First-principles data

monoclinic HfO2 in P21/c, Sc_Hf-Al_Hf complex, charge -1, spin 1/2, about C1 symmetry, nucleus: Hf with 7 O at 2.04 to 2.25 Å, 6.7 Å from the atom with the most spin; HSE06 hybrid DFT (remark: this charge is never the stable one); spin-up minus spin-down electron count in the atom's Voronoi cell 0.000 electrons
m-O2Zr, V_O-Ga_Zr complex, charge +2, spin 1/2, on the O site with 3 Zr at a mean 2.09 Å, about C1 symmetry, nucleus: Ga with 5 O at 1.92 to 2.03 Å, part of the defect, 1.97 Å from the atom with the most spin; HSE06 hybrid DFT (remark: the sign means little, as η is near 1); ⁶⁹Ga nuclear quadrupole coupling eQV_zz/h -16.4 MHz; nuclear quadrupole coupling asymmetry η 0.97